First-principles data

Within rev-vdW-DF2 on r2SCAN+rVV10 geometries, one Pd atom on suspended single-layer h-BN with a 21.8° tilt GB made of 5-7 rings, B-B bonded (remark: the same calculation in r2SCAN+rVV10 missed its lab check) is found to have a binding energy at the most stable site, relative to the free atom (positive = bound) of 1.84 eV, a transition-state energy for penetration relative to the free atom of 1.87 eV, a most favorable site energy, adatom on the perfect sheet as reference of -0.74 eV and a relative energy of the pass-through transition state (zero: adatom on pristine sheet) of 2.98 eV.
one Al atom on free-standing monolayer graphene with a single C vacancy at 4% biaxial stretching was studied in rev-vdW-DF2 on r2SCAN+rVV10 geometries (remark: the same calculation in r2SCAN+rVV10 missed its lab check), where its binding energy at the most stable site, relative to the free atom (positive = bound) equals 6.81 eV, its transition-state energy for penetration relative to the free atom equals -6.71 eV, its most favorable site energy, adatom on the perfect sheet as reference equals -5.35 eV and its relative energy of the pass-through transition state (zero: adatom on pristine sheet) equals -5.26 eV.
one Sb atom on a free-standing 1H-WS2 monolayer with an S tetravacancy, two adjacent sites vacant in both the top and bottom faces was studied in r2SCAN+rVV10 (remark: this method missed its lab check), where its binding energy at the most stable site, relative to the free atom (positive = bound) equals 3.15 eV, its transition-state energy for penetration relative to the free atom equals 0.60 eV, its most favourable site energy per Sb atom relative to bulk Sb equals -0.35 eV, its ETS for penetration vs. bulk Sb equals 3.39 eV, its most favorable site energy, adatom on the perfect sheet as reference equals -2.91 eV and its relative energy of the pass-through transition state (zero: adatom on pristine sheet) equals 0.84 eV.
Within rev-vdW-DF2 on r2SCAN+rVV10 geometries, single Ca atom on suspended single-layer 1H-WS2 with one V_S in the top face (remark: the same calculation in r2SCAN+rVV10 missed its lab check) is found to have a binding energy at the most stable site, relative to the free atom (positive = bound) of 3.07 eV, a transition-state energy for penetration relative to the free atom of 5.32 eV, a most favorable site energy, adatom on the perfect sheet as reference of -2.21 eV and a relative energy of the pass-through transition state (zero: adatom on pristine sheet) of 6.18 eV.